First-principles data

* Cd(NO3)Br in P21: DD-r2SCANH with spin-orbit coupling bandgap difference (lowest direct − fundamental, DD-r2SCANH) 0.02 eV
* RaC<sub>4</sub>O<sub>4</sub> in #88: DD-r2SCANH with spin-orbit coupling bandgap difference (lowest direct − fundamental, DD-r2SCANH) 0.00 eV
* Na<sub>2</sub>Ca<sub>5</sub>I<sub>12</sub> in #12: DD-r2SCANH with spin-orbit coupling bandgap difference (lowest direct − fundamental, DD-r2SCANH) 0.00 eV
* CuGa<sub>5</sub>Se<sub>8</sub> in #111: DD-r2SCANH with spin-orbit coupling bandgap difference (lowest direct − fundamental, DD-r2SCANH) 0.07 eV
* RaAgTeF in #129: DD-r2SCANH with spin-orbit coupling bandgap difference (lowest direct − fundamental, DD-r2SCANH) 0.00 eV
* Rb<sub>3</sub>(NO<sub>2</sub>)Br<sub>2</sub> in #1: DD-r2SCANH with spin-orbit coupling bandgap difference (lowest direct − fundamental, DD-r2SCANH) 0.17 eV
* delafossite CuRhO<sub>2</sub> in #166: DD-r2SCANH with spin-orbit coupling bandgap difference (lowest direct − fundamental, DD-r2SCANH) 0.64 eV
* RhTe<sub>6</sub>Cl<sub>3</sub> in #167: DD-r2SCANH with spin-orbit coupling bandgap difference (lowest direct − fundamental, DD-r2SCANH) 0.03 eV
* ferruccite (NaBF4) in Cmcm: DD-r2SCANH bandgap difference (lowest direct − fundamental, DD-r2SCANH) 0.25 eV
* ScCuAsI in P-3m1: DD-r2SCANH with spin-orbit coupling bandgap difference (lowest direct − fundamental, DD-r2SCANH) 0.57 eV
* Ra2SrI6 in Immm: DD-r2SCANH with spin-orbit coupling bandgap difference (lowest direct − fundamental, DD-r2SCANH) 0.00 eV
* La<sub>2</sub>Pd<sub>2</sub>O<sub>5</sub> in #84: DD-r2SCANH with spin-orbit coupling bandgap difference (lowest direct − fundamental, DD-r2SCANH) 0.09 eV
* KCuThTeS<sub>2</sub> in #63: DD-r2SCANH with spin-orbit coupling bandgap difference (lowest direct − fundamental, DD-r2SCANH) 0.00 eV
* InSe in R-3m: DD-r2SCANH with spin-orbit coupling bandgap difference (lowest direct − fundamental, DD-r2SCANH) 0.00 eV
* barium triselenide in #113: DD-r2SCANH with spin-orbit coupling bandgap difference (lowest direct − fundamental, DD-r2SCANH) 0.08 eV
* cubic perovskite CsCaBr3 in Pm-3m: DD-r2SCANH with spin-orbit coupling bandgap difference (lowest direct − fundamental, DD-r2SCANH) 0.18 eV
* cesium lanthanum double tungstate in #82: DD-r2SCANH with spin-orbit coupling bandgap difference (lowest direct − fundamental, DD-r2SCANH) 0.15 eV
* dolomite-type SrSn(BO<sub>3</sub>)<sub>2</sub>: DD-r2SCANH with spin-orbit coupling bandgap difference (lowest direct − fundamental, DD-r2SCANH) 0.52 eV
* Ba<sub>2</sub>AlSbO<sub>6</sub> in #225: DD-r2SCANH with spin-orbit coupling bandgap difference (lowest direct − fundamental, DD-r2SCANH) 0.00 eV
* MgIn<sub>2</sub>Cl<sub>4</sub> in #139: DD-r2SCANH with spin-orbit coupling bandgap difference (lowest direct − fundamental, DD-r2SCANH) 0.00 eV
* sodium rhenate(VII) in #88: DD-r2SCANH with spin-orbit coupling bandgap difference (lowest direct − fundamental, DD-r2SCANH) 0.00 eV
* double perovskite Sr<sub>2</sub>AlSbO<sub>6</sub>: DD-r2SCANH with spin-orbit coupling bandgap difference (lowest direct − fundamental, DD-r2SCANH) 0.00 eV
* NaBiZn2Te4 in P-3m1: DD-r2SCANH with spin-orbit coupling bandgap difference (lowest direct − fundamental, DD-r2SCANH) 0.04 eV
* magnesium tetraphosphide in #14: DD-r2SCANH bandgap difference (lowest direct − fundamental, DD-r2SCANH) 0.13 eV
* Li<sub>7</sub>Ag<sub>2</sub>As<sub>3</sub> in #119: DD-r2SCANH with spin-orbit coupling bandgap difference (lowest direct − fundamental, DD-r2SCANH) 0.00 eV
* caesium tin chloride in #160: DD-r2SCANH with spin-orbit coupling bandgap difference (lowest direct − fundamental, DD-r2SCANH) 0.03 eV
* scandium orthoaluminate in #194: DD-r2SCANH bandgap difference (lowest direct − fundamental, DD-r2SCANH) 0.40 eV
* CdZr(BO<sub>3</sub>)<sub>2</sub> in #148: DD-r2SCANH with spin-orbit coupling bandgap difference (lowest direct − fundamental, DD-r2SCANH) 0.34 eV
* LiCd<sub>2</sub>InTe<sub>4</sub> in #121: DD-r2SCANH with spin-orbit coupling bandgap difference (lowest direct − fundamental, DD-r2SCANH) 0.00 eV
* Th<sub>2</sub>PON in #38: DD-r2SCANH with spin-orbit coupling bandgap difference (lowest direct − fundamental, DD-r2SCANH) 0.00 eV
* cesium metatantalate in #160: DD-r2SCANH with spin-orbit coupling bandgap difference (lowest direct − fundamental, DD-r2SCANH) 0.14 eV
* CsTaB<sub>2</sub>O<sub>6</sub> in #8: DD-r2SCANH with spin-orbit coupling bandgap difference (lowest direct − fundamental, DD-r2SCANH) 0.44 eV